DFT results

Within B2GP-PLYP-D3(BJ)//ωB97X-D3(BJ), the electron-induced heterolytic cleavage MgH(NH2) → Mg(NH2)⁺ + H⁻ in the gas phase (remark: not checked against measurements) is found to have a 0 K thermochemical limit for the reaction of 9.49 eV.
Within PBEsol (partly with r2SCAN force constants) + T-matrix and Boltzmann transport, Mg-site Pt (PtMg) in rock-salt magnesium oxide ([defect] = 1×10²⁰ cm⁻³, q = +2, ignoring scattering from mobile carriers) (remark: the same calculation in r2SCAN missed its lab check on dopants that give free carriers; the defect's scattering is probably a little low) is found to have a phonon thermal conductivity degradation (T = 300 K) of 34 % and a 1/κ_defective − 1/κ_pristine at 300 K of 9.7 m K/kW.
Ruddlesden-Popper-type Sr2TiO4 (single-domain (001) film, +2% epitaxial strain, I4/mmm phase, parent Ruddlesden-Popper axes a ≤ b, T = 0 K, fixed strain) was studied in r2SCAN+rVV10 with PBEsol's Born charges and ε∞ (remark: this method missed its lab check; functionals disagree on whether it's polar), where its average static dielectric constant equals 1370, its static dielectric constant perpendicular to the film equals 17.2, its static ε_r (E ∥ a) equals 2040, its total (electronic + ionic) dielectric constant along b equals 2040 and its static dielectric constant along c equals 17.2.
Within r2SCAN meta-GGA, an O atom (bonded to 1 In and 2 Ga; 2.54 Å from the defect) at an O vacancy holding one H (charge -1; as H on metal; the missing O was bonded to 1 In and 2 Ga; nearest metals In at 1.5 Å, Ga at 1.7 Å, Ga at 2.7 Å, Ga at 3.5 Å and In at 3.7 Å) in amorphous In-Ga mixed oxide with a molar In-to-Ga ratio of 1:1 (remark: such values missed their lab check; a learned potential made the glass; metals trap two of the electrons, and in HSE06 such forms are almost never as stable as charge +1) is found to have an oxygen-17 quadrupolar coupling C_Q of 5.45 MHz and an asymmetry η_Q of the quadrupole coupling tensor of 0.48.
an isolated pair of neutral Rb and Ag atoms (lowest electronic state found, relative to the separate atoms) was studied in scalar-relativistic CCSD(T) (remark: not checked against measurements), where its interatomic potential at 0.45 Å equals 3531.5 eV, its interatomic potential at 0.5 Å equals 2546.4 eV, its interatomic potential at 0.6 Å equals 1439.7 eV, its interatomic potential at 0.7 Å equals 869.7 eV, its interatomic potential at 0.8 Å equals 532.1 eV and its interatomic potential at 0.9 Å equals 323.6 eV.
BuOH adsorbed on bare W(110) (non-dissociative adsorption, θ = 0.88 nm⁻²) was studied in r2SCAN+rVV10, where its shortest O-W bond length between adsorbate and surface equals 2.20 Å, its largest C-O bond length change upon adsorption equals 0.031 Å and its largest C-H bond length change upon adsorption equals 0.011 Å.
Within r2SCAN+rVV10, a freestanding HfO2 membrane with (101) faces and 8 cation layers, derived from the tetragonal P42/nmc polymorph (indexed to lattice parameters 3.6, 3.6 and 5.2 Å, clean slab with relaxed in-plane lattice vectors, areas of the bulk-truncated slab) (remark: not checked against measurements; the film left that phase as it relaxed, and what it became depends on the search) is found to have a surface excess energy per unit area relative to the parent crystal, averaged over both sides of 1.045 J/m2, an excess energy over the monoclinic bulk crystal (space group P21/c) of 309.9 meV per cation and a size of the vacuum-level shift from one face to the other of 0.00 eV.
A full inhibitor layer of isopropanol (bound by iPrOH → C3H7O* + ½ H2) on clean Mo(110) surface (1.54 nm² supercell, coverage of 3.9 molecules/nm²) was studied in r2SCAN+rVV10 (remark: the full layer's count is a toss-up), where its largest opening diameter after removal of the most weakly bound molecule equals 3.2 Å, its θ_vdW equals 0.89, its D_max of the openings in the layer equals 1.2 Å and its mean top-atom height of the adsorbed molecules above the surface equals 4.6 Å.